DFT results

orthorhombic ScInS₃ (Cmc2₁) by r2SCAN+rVV10 -> computed least direct gap 2.01 eV